{"formula": "Tl2VO3", "sg": "Pnma", "xc": "r2SCAN+U", "remark": "the magnetic order is undecided", "net spin moment [μB/atom]": 0.17}
{"formula": "TaWN2", "sg": "P-6m2", "xc": "r2SCAN meta-GGA", "net spin moment [μB/atom]": 0.00}
{"formula": "MgCd5As4", "sg": "Pbca", "xc": "r2SCAN+rVV10", "net spin moment [μB/atom]": 0.00}
{"formula": "Sr2AgInP2H2", "sg": "Pccm", "xc": "r2SCAN meta-GGA", "net spin moment [μB/atom]": 0.00}
{"formula": "TiVC2", "sg": "Pmmn", "xc": "DFT (PBEsol)", "net spin moment [μB/atom]": 0.00}
{"formula": "NaLiPdH6", "sg": "F-43m", "xc": "r2SCAN+rVV10", "net spin moment [μB/atom]": 0.00}
{"formula": "Ba2Ge4Te3Se7", "sg": "R32", "xc": "r2SCAN+rVV10", "net spin moment [μB/atom]": 0.00}
{"formula": "Ba2SrAu2Al2O5", "sg": "P1", "xc": "r2SCAN meta-GGA", "net spin moment [μB/atom]": 0.00}